Calculated properties

crystal & symmetry & method & mean atomic volume [Å3/atom] \\
\hline
triclinic CuTlKBr6 & P1 & r2SCAN+rVV10 & 32 \\
Pd2Ag2Bi & C2/m & r²SCAN & 18 \\